According to revPBE, Nb3Mo3PtAl [#146] has an average volume per atom of 16.6 Å^3/atom. According to PBE+U, CaInCrF6 [#150] has a magnetic moment of 0.33 μ_B/atom. According to PBE+U, NaAgVF6 [P1] has a magnetic moment of 0.11 μ_B/atom. At the PW91 level, BaCd3Se4 [#221] shows a calculated energy gap of 0.00 eV. At the HSE06@PBE level, YLuAl2O6 [#146] (constrained to the LuBiAl2O6 lattice) shows a calculated energy gap of 6.74 eV. According to DFT (PBEsol), TiCo4Ni3Si4 [#6] has a unit cell dimension a of 4.996 Å, a length of lattice vector b of 3.640 Å, a c-axis length of 7.251 Å, a calculated density of 7.231 g/cc, a nearest-neighbor distance averaged over all atoms of 2.307 Å and an angle between the a and c axes of the conventional cell of 95.00 deg. According to DFT-LDA, IrCu2 [#139] (ε_biax = -1.5% in the (110) plane, all other strains zero) has a DOS near EF (about ±0.2 eV) of 0.845 states/eV per atom, an avg. Fermi velocity vF of 3.960 10⁵ m/s, an E_strain of 9.501 meV per atom and an avg. in-plane stress (+ = tension) of -9.203 GPa. At the DFT (PBEsol) level, ZnSnN2 [#187] (under uniaxial strain of -1% in the [1-100] direction) shows a mean lateral strain ε_lat of 0.363 %.